Computed values

| Crystal | System | Theory | Mean distance to the nearest neighbour [Å] | Distance between the film's outermost nuclei [Å] | Shortest distance between two atoms [Å] |
|---|---|---|---|---|---|
| C54 TiSi2 | (010) surface plane, 4.1-Å-thick slab | GGA-PBE | 2.483 | 3.080 | 2.456 |